Simulation summary

Calculations on P on Si's site next to Sc on Si's site in 4H-SiC (P63mc) (4H polytype, charge 0, on the Si site with 4 C at 1.88 to 1.89 Å) with DFT-r2SCAN (remark: such values missed their lab check) yield a Si 2p binding energy shift relative to defect-free bulk in the initial-state approximation (single atom 4.6 Å from the defect centre) of 0.06 eV and a Si 2p binding energy shift relative to defect-free bulk in the initial-state approximation (single atom 4.7 Å from the defect centre) of -0.22 eV. Calculations on the In–Ni complex (In_Si–Ni_i) in diamond cubic elemental silicon (charge state +1) with DFT-r2SCAN (remark: such values missed their lab check; one k-point can split like atoms by about 0.3 eV; the frozen core may make Si's shifts 10 to 20% too large) yield a Si 2p binding-energy shift from the defect-free crystal in the initial-state approximation (average of 2 atoms 2.2 Å from the defect center) of 0.36 eV, a Si 2p binding energy shift relative to defect-free bulk in the initial-state approximation (single atom 3.0 Å from the defect centre) of -0.16 eV, a Si 2p binding-energy shift from the defect-free crystal in the initial-state approximation (average of 2 atoms 3.1 Å from the defect center) of 0.41 eV, a Si 2p binding energy shift relative to defect-free bulk in the initial-state approximation (single atom 3.5 Å from the defect centre) of 0.58 eV, an initial-state ΔBE(Si 2p) w.r.t. perfect crystal (one atom at r = 3.6 Å from defect center, 3rd highest value of 3 site types at this r) of -0.08 eV and a Si 2p BE(defective) − BE(pristine), initial state only, single atom, 2nd highest value of 3 kinds of site at 3.6 Å from the defect centre of 0.16 eV.